Calculated properties

Calculations on Au2 Ca1 Si2 (I4/mmm) with HSE06 yield a formation energy of -0.47 eV per atom.

Calculations on BaSrCo2Ga2Sn4 (Amm2) with PBEsol yield a formation energy of -0.40 eV per atom.

Calculations on C4 Nb1 Ti3 (Pmmm) with HSE06 (remark: doubtful: it includes the strain energy of another functional's geometry) yield a formation energy of -0.97 eV per atom.

With rev-vdW-DF2, we obtain for Nb2 Pd1 (P4/nmm) a formation energy of -0.22 eV per atom.

With PET-OMat-S (machine-learned potential), we obtain for Rb2K2CdBi2 (R-3m) a formation energy of -0.35 eV per atom.

With WC, we obtain for Zn2HfSnO6 (R3) a formation energy of -2.08 eV per atom.

With BEEF-vdW, we obtain for ordered Mg0.5Zn0.5S (I4_1/amd) a formation energy of -1.03 eV per atom.

With HSE06, we obtain for KRhSe2 (R3m) a formation energy of -0.92 eV per atom.

Calculations on As2 Li3 Y1 (P-3m1) with PET-MAD-S 1.6 (machine-learned potential) yield a formation energy of -1.16 eV per atom.

With WC, we obtain for ordered In0.5Ga0.25Al0.25Sb0.25As0.5P0.25 (Cm) (remark: doubtful: it includes the strain energy of another functional's geometry) a formation energy of -0.21 eV per atom.

Calculations on Hf2 Pt1 V3 (R-3m) with r2SCAN yield a formation energy of -0.48 eV per atom.

With PET-MAD-S 1.6 (machine-learned potential), we obtain for In4 Y1 Zr1 (F-43m) a formation energy of -0.30 eV per atom.

Calculations on Ga5 Si1 (P-62m) with PBEsol yield a formation energy of 0.12 eV per atom.

Calculations on ordered Hg0.25Cd0.75Se0.25Te0.75 (P3m1) with PBEsol+D3(BJ) yield a formation energy of -0.26 eV per atom.

Calculations on Au1 La2 Li1 O2 Te2 (P-4m2) with SevenNet-0 (machine-learned potential) yield a formation energy of -2.08 eV per atom.

With WC, we obtain for RbMgAuS2 (Cmme) (remark: doubtful: it includes the strain energy of another functional's geometry) a formation energy of -1.02 eV per atom.